DFT results

According to PBE, a (100)-oriented ordered NbAs0.5P0.5 surface [Imm2] (10.1 Å thick film) has a WF of 4.55 eV. At the rev-vdW-DF2 level, a nanosheet of ordered GaTe0.5S0.5 [R3m] (thickness of 4 layers) (remark: doubtful) shows a WF of 5.69 eV. At the LDA level, a (110)-oriented NbNiSi surface [F-43m] (3.9 Å thick film) shows a WF of 4.60 eV. At the PBE level, a (010)-oriented Co2FeMn surface [Imm2] (4.0 Å thick film) shows a WF of 4.32 eV. At the AM05 level, a (110)-oriented Ru2TaTi surface [P4/mmm] (8.7 Å thick film) shows a WF of 4.22 eV. At the r2SCAN level, a (001)-oriented rock-salt hafnium mononitride surface (4.5 Å thick film) shows a WF of 2.85 eV. When HfN (Fm-3m) is measured, the work function is 3.7 eV. At the SCAN level, a (010) film of WMo (about 9 Å thick ({110} on the underlying cubic axes), with Ta for the outermost Mo) shows a WF of 4.85 eV. According to PBE, a (10-10)-oriented C3HfTa2 surface [P-3m1] (8.3 Å thick film) has a WF of 4.52 eV.